{"compound": "Cu(111) with 4.6 Br per nm² on its terrace", "system": "etch step *CuBr + *Br → CuBr2(g) (the Cu is an adatom, and takes Br from the terrace), 0.88 nm² cell", "method": "r²SCAN+rVV10", "remark": "not checked against measurements; the open-shell product is less sure", "reaction energy (to the separated products) [eV]": 3.05, "desorption energy of the gaseous product [eV]": 3.41, "desorption energy of the gaseous product (from its lowest adsorbed form found) [eV]": 3.58}
{"compound": "hydroxylated α-quartz SiO₂(0001) (9.7 geminal silanols per nm²) with 0.7 OH per nm² exchanged for F", "system": "1.44 nm² cell", "method": "rev-vdW-DF2//r²SCAN+rVV10", "shift of the vacuum level from the unmodified surface (against the potential deep in the slab) [eV]": 0.01}
{"compound": "amorphous InGaZnO4", "system": "O atom (neighbours Ga at 1.86 Å (which has 4 O), Zn at 2.02 Å (4 O), In at 2.19 Å (5 O), In at 2.26 Å (6 O); 2.57 Å from the defect) at an O vacancy (charge 0; the missing O was bonded to 2 In, 1 Ga and 1 Zn; nearest metals In at 2.1 Å, Zn at 2.2 Å, In at 2.3 Å, Ga at 2.4 Å and Zn at 3.3 Å)", "method": "HSE06 on r²SCAN geometries", "remark": "such values missed their lab check; a learned potential made the glass", "quadrupole coupling C_Q of ¹⁷O [MHz]": 3.30, "field-gradient asymmetry η": 0.41}
{"compound": "Ir(MeCp)(COD)/H₂ process for thermal ALD of Ir on Ir(111)", "system": "doses: 10 Pa for 2 s then 100 Pa for 10 s, with 5 s purges, cod: 1,5-cyclooctadiene", "method": "a mean-field microkinetic model on r²SCAN+rVV10//rev-vdW-DF2 (worse than guessing on published processes)", "remark": "this model missed its lab check; the model has no sink for the precursor's carbon, so any that stays limits growth; no sign that the precursor is stable", "highest temperature of the ALD window (scanned from 50 to 400 °C) [°C]": 400}
{"compound": "Ti(CH₂)Cl₃/C49-TiSi₂(021) (Si-terminated, a < c < b)", "method": "r²SCAN+rVV10//rev-vdW-DF2", "remark": "the same calculation in rev-vdW-DF2 missed its lab check", "formation energy (against Ti(s), CH4(g), HCl(g) and H2(g)) [eV]": -4.41}
{"compound": "surface step RhHCl₂* + H* → RhCl₂* + H₂* on the (111) face of rhodium", "method": "optB88-vdW//rev-vdW-DF2", "remark": "this method puts whole depositions too far uphill", "reaction energy (each species adsorbed separately) [eV]": 0.39}
{"compound": "unsupported 5-cation-layer HfO₂ (111) slab cleaved from the monoclinic P21/c phase", "system": "with 5 H2O taken up on each face per 49 Å² cell", "method": "LDA on r²SCAN+rVV10 geometries", "remark": "not checked against measurements; some molecules are loosely bound and turn easily; sensitive to the arrangement of H", "magnitude of the difference between its faces' vacuum levels [eV]": 0.01}
{"compound": "gaseous SbO2(OH)", "system": "name: hydroxodioxoantimony", "method": "B2GP-PLYP-D3(BJ)//ωB97X-D3(BJ)", "remark": "not checked against measurements", "vertical ionization energy [eV]": 11.48, "adiabatic ionization energy [eV]": 10.96, "vertical electron affinity [eV]": 1.57, "adiabatic electron affinity [eV]": 2.84, "anion vertical detachment energy [eV]": 4.25}
{"compound": "a 5-atom Ta cluster on bare TiN(100)", "system": "lowest form found, unreacted with the surface", "method": "GGA-PBEsol", "remark": "the same calculation in r2SCAN+rVV10 missed its lab check", "binding energy per atom against isolated adatoms (positive if bound) [eV]": 2.29, "energy to detach one atom as an isolated adatom [eV]": 2.04, "energy per atom relative to the bulk metal [eV]": 1.91, "binding energy per atom against free atoms (positive if bound) [eV]": 7.02, "energy to split into adsorbed clusters of 3 and 2 atoms [eV]": 3.47}
{"compound": "2×1-reconstructed Si(100) with both atoms of each dimer terminated by one H apiece", "system": "inhibitor layer of butanal (bound by butanal + H* → C4H9O*), 1.18 nm² cell", "method": "optB88-vdW//r²SCAN+rVV10", "remark": "r2SCAN+rVV10 missed its lab check on layers' densities and losses; this layer may not form", "saturation coverage (until sites run out or further molecules gain over 0.5 eV less than the first) [molecules per nm²]": 6.8}
{"compound": "alpha-Al2O3", "space_group": "R-3c", "system": "interstitial Al, charge +3", "method": "r²SCAN", "remark": "such values missed their lab check", "initial-state O 1s binding-energy shift from the perfect crystal (mean over 6 atoms 1.9 Å from the defect's centre) [eV]": 2.08, "initial-state O 1s binding-energy shift from the perfect crystal (one atom 3.3 Å from the defect's centre) [eV]": 1.22}
{"compound": "clean RuAl(110)", "system": "C atom (in C10H9Ru; bonded to H, 2 C and Ru; one of 6 alike) of reacted RuCp2 (split into C10H9Ru (on Al and Ru) and H (on Ru)), coverage 1.00 per nm²", "method": "PBEsol ΔSCF on r²SCAN+rVV10 geometries", "remark": "not checked against measurements; other products may be lower", "core-level C 1s binding-energy shift (relative to C bonded to H, 2 C and Ru in gaseous RuCp2, after adding the adsorbate-free surface's work function) [eV]": -0.68}
{"compound": "2H-WSe₂:V (P63/mmc, [V] = 5.0×10²⁰ cm⁻³, 3.12% of W sites)", "system": "bulk layered crystal, periodic array of neutral dopants, at the undoped r2SCAN+rVV10 lattice, no spin-orbit coupling", "method": "r²SCAN on r²SCAN+rVV10 geometries", "remark": "not checked against measurements", "Fermi level below the valence band edge (undoped host with as many holes in rigid bands) [eV]": 0.258, "density of states at the Fermi level (undoped host with as many holes in rigid bands) [per eV per cm³]": 4.2e+21}
{"compound": "C16 copper dialuminide", "system": "Cu_Al defect", "method": "RPBE", "remark": "not checked against measurements", "lowest principal value of the elastic dipole (positive if it expands the crystal) [eV]": -4.0, "middle principal value of the elastic dipole (positive if it expands the crystal) [eV]": -2.2, "highest principal value of the elastic dipole (positive if it expands the crystal) [eV]": -0.2}
{"compound": "D8m pentatungsten trisilicide", "system": "(111) top surface, current in that plane and perpendicular to [10-1], single crystal with fully diffuse surfaces", "method": "r²SCAN + a Boltzmann size-effect model", "remark": "not checked against measurements; its bulk resistivity comes from a calculation that missed its lab check", "square-wire resistivity at 295 K (5 nm wide) [μΩ cm]": 78.3, "square-wire resistivity at 295 K (10 nm wide) [μΩ cm]": 61.4, "square-wire resistivity at 295 K (20 nm wide) [μΩ cm]": 53.4}
{"compound": "bare (110) face of tungsten", "system": "inhibitor layer of diethyl sulfide (bound by Et2S → C2H5S* + C2H5*), 1.48 nm² cell", "method": "rev-vdW-DF2//r²SCAN+rVV10", "remark": "r2SCAN+rVV10 missed its lab check on layers' densities and losses", "saturation coverage (until sites run out or further molecules gain over 2.0 eV less than the first) [molecules per nm²]": 2.7}